DFT results

compound	space group	system	functional	result
cubic antiperovskite SnCa3O	-	Te at the Sn position, 1/7 substitution	r²SCAN	theoretical widest gap near the Fermi level 0.276 eV; theoretical gap between filled and empty levels 0.000 eV
FeMnCaGe2(100) surface	I-4m2	t_film = 7.7 Å	HSE	theoretical band gap 0.00 eV